silicon (Si), nearest-neighbor Zn<sub>Si</sub>–V<sub>Si</sub> pair, charge -2, spin 1, about C3v symmetry, nucleus: Si with 4 Si at 2.35 to 2.37 Å, 2.37 Å from the atom with the most spin, mean of 6 alike | r2SCAN on HSE06 geometries (remark: rough, as it's sensitive to the k-mesh; the isotropic part lacks core polarization) | isotropic HFCC of ²⁹Si: -8.32 MHz | b(²⁹Si) (A∥ = a + 2b): -1.98 MHz
α-quartz SiO2 [P3221], B on Si's site, charge 0, spin 1/2, about C1 symmetry, nucleus: Si with 4 O at 1.60 to 1.66 Å, 1.66 Å from the atom with the most spin | DD-PBE0 on HSE06 geometries (remark: the isotropic part lacks core polarization) | isotropic HFCC of ²⁹Si: 41.5 MHz | b(²⁹Si) (A∥ = a + 2b): -0.74 MHz
4H-SiC [P63mc], N on C's site next to P on C's site, 4H polytype, charge +1, spin 1/2, on the hexagonal site of C and the hexagonal site of C, about C1 symmetry, nucleus: Si with 3 C at 1.87 to 1.89 Å and 1 N at 1.90 Å, 2.74 Å from the atom with the most spin | PBEsol on HSE06 geometries (remark: sensitive to the k-mesh; the isotropic part lacks core polarization) | isotropic HFCC of ²⁹Si: -3.62 MHz | b(²⁹Si) (A∥ = a + 2b): -4.95 MHz
β-silicon nitride, nearest-neighbor C<sub>N</sub>–Ge<sub>Si</sub> pair, charge 0, spin 1/2, on the N site with 3 Si at a mean 1.73 Å, about Cs symmetry, nucleus: Si with 3 N at 1.73 Å and 1 C at 1.80 Å, 1.8 Å from the atom with the most spin, mean of 2 alike | HSE06 (remark: the isotropic part lacks core polarization) | isotropic HFCC of ²⁹Si: 37.6 MHz | b(²⁹Si) (A∥ = a + 2b): -1.28 MHz